Calculated properties

At the DFT-r2SCAN level, substitutional Fe solute on the Nb site at a coherent (112) twin boundary in Nb (space group Im-3m, #229) (translated along the interface relative to the ideal geometry) shows a magnetic moment of the iron atom on the lattice site closest to the fault of 2.49 Bohr magnetons and a m_Fe away from the fault (bulk-like site) of 2.15 Bohr magnetons.
According to DFT-r2SCAN, substitutional Fe solute on the B site at a coherent (111) twin boundary in BN (space group F-43m, #216) (rotation twin, q = 0) has a magnetic moment of the iron atom on the lattice site closest to the fault of 3.68 Bohr magnetons and a m_Fe away from the fault (bulk-like site) of 0.72 Bohr magnetons.
According to DFT-r2SCAN, Fe on Ru's site at the antiphase boundary on (112) in RuAl (space group Pm-3m) (with a shift of 1/2[11-1], after sliding sideways from the ideal structure) has a magnetic moment of the iron atom on the lattice site closest to the fault of 2.81 Bohr magnetons and a m_Fe away from the fault (bulk-like site) of 2.78 Bohr magnetons.
At the DFT-r2SCAN level, Fe on Ta's site at the stacking fault on (0001) in TaSi2 (space group P6222) (with a shift of 1/6[2-1-10]) shows a magnetic moment of the iron atom on the lattice site closest to the fault of 2.31 Bohr magnetons and a m_Fe away from the fault (bulk-like site) of 2.11 Bohr magnetons.
According to DFT-r2SCAN, substitutional Fe on the Al site at the (111) intrinsic stacking fault in AlP (space group F-43m, #216) (q = 0) has a magnetic moment of the iron atom on the lattice site closest to the fault of 3.69 Bohr magnetons and a m_Fe away from the fault (bulk-like site) of 3.68 Bohr magnetons.
According to optB86b-vdW on r²SCAN geometries, Fe migration by the vacancy mechanism in TiSi2 (space group Fddd) (on Ti's site, paired with a vacancy of Ti, axes a < b < c) has a magnetic moment of Fe in the lowest-energy state of 0.0 Bohr magnetons.
According to DFT-r2SCAN, substitutional Fe on the Sc sublattice at an anti-phase boundary on (111) in ScAl3 (space group Pm-3m, #221) (fault vector 1/2[1-10]) has a magnetic moment of the iron atom on the lattice site closest to the fault of 2.67 Bohr magnetons and a m_Fe away from the fault (bulk-like site) of 2.70 Bohr magnetons.
At the optB86b-vdW on r²SCAN geometries level, Fe_{i} migration in NiSi (space group Pnma, #62) (short axis b, intermediate axis a, long axis c) shows a magnetic moment of Fe in the lowest-energy state of 0.0 Bohr magnetons.
According to DFT-r2SCAN, substitutional Fe on the Al sublattice at an anti-phase boundary on (112) in AlNi (space group Pm-3m, #221) (fault vector 1/2[11-1]) (remark: this method probably overstates the magnetism) has a magnetic moment of the iron atom on the lattice site closest to the fault of 2.82 Bohr magnetons and a m_Fe away from the fault (bulk-like site) of 3.01 Bohr magnetons.
At the DFT-r2SCAN level, Fe on In's site at the antiphase boundary on (110) in InP (space group F-43m) (after sliding sideways from the ideal structure, charge 0) (remark: an electronic state is unsure; a structure wasn't relaxed in its final electronic state) shows a magnetic moment of the iron atom on the lattice site closest to the fault of 3.09 Bohr magnetons and a m_Fe away from the fault (bulk-like site) of 3.66 Bohr magnetons.
According to optB86b-vdW on r²SCAN geometries, an iron substitutional on copper (Fe_{Cu}) in Al2Cu (space group I4/mcm, #140) has a magnetic moment on the Fe atom of 0.0 Bohr magnetons.
At the DFT-r2SCAN level, Fe_Pt at the unstable stacking fault along the 1/6[11-2] slip path on (111) in Pt (space group Fm-3m, #225) (remark: this method probably overstates the magnetism) shows a magnetic moment of the iron atom on the lattice site closest to the fault of 3.52 Bohr magnetons and a m_Fe away from the fault (bulk-like site) of 3.51 Bohr magnetons.
At the DFT-r2SCAN level, Fe_Al at the unstable stacking fault along the 1/6[11-2] slip path on (111) in Al (space group Fm-3m, #225) shows a magnetic moment of the iron atom on the lattice site closest to the fault of 2.35 Bohr magnetons and a m_Fe away from the fault (bulk-like site) of 2.31 Bohr magnetons.
According to DFT-r2SCAN, Zn-site Fe at an IDB* on the (10-10) plane in ZnO (space group P6_3mc, #186) (q = +1) has a magnetic moment of the iron atom on the lattice site closest to the fault of 4.02 Bohr magnetons and a m_Fe away from the fault (bulk-like site) of 4.02 Bohr magnetons.
At the DFT-r2SCAN level, substitutional Fe solute on the Ga site at a coherent (111) twin boundary in GaSb (space group F-43m, #216) (rotation twin, q = 0) shows a magnetic moment of the iron atom on the lattice site closest to the fault of 3.58 Bohr magnetons and a m_Fe away from the fault (bulk-like site) of 3.58 Bohr magnetons.
According to DFT-r2SCAN, Fe on W's site at the top of the slip by 1/2[1-11] on (110) in W (space group Im-3m) has a magnetic moment of the iron atom on the lattice site closest to the fault of 2.71 Bohr magnetons and a m_Fe away from the fault (bulk-like site) of 2.72 Bohr magnetons.